Calculated properties

crystal; space group; case; method; result
Bi2Cs3; C2/c; Sn_Bi, 25% Sn; HSE12s+SOC; DOS within ~0.4 eV of EF 0.593 states/eV per atom
AlInIr6; P4/mmm; Al_Ir (q = 0) (next to 4 Al and 8 Ir), 32-atom cell; HSE06 hybrid DFT; DOS within ~0.4 eV of EF 0.696 states/eV per atom
AgGaO2; Pna21; Cd substituting for Ga, 1 in 8; r2SCAN meta-GGA; energy of substitution 3.82 eV
Sn3InIr2Ca2(010) surface; Cm; 10.8 Å film; r2SCAN+D3(BJ)-ATM; specific surface energy 1.34 J/m2
magnesium gallium selenide; P-42m; -; LAK; atomic volume 26.2 A^3/atom
stannite SnCdCu2Te4; -; Mn_Cd, 1 in 4; r2SCAN meta-GGA; "total magnetic moment per cell 4.999 Bohr magnetons; largest local spin magnetic moment μ_spin 4.487 Bohr magnetons"
CaCuAl; I4/mmm; neutral Ca vacancy, 30-atom cell; MS-PBEl; DOS within ~0.4 eV of EF 0.393 states/eV per atom
Ru2Cl5I; Amm2; Mn_Ru, 1 in 8; r2SCAN+rVV10; "cell parameter a 5.744 Å; b 10.64 Å; lattice parameter c 6.427 Å; average bond length at the dopant site (8 nearest neighbors) 2.609 Å; lattice volume change on a per-atom basis 1.456 %"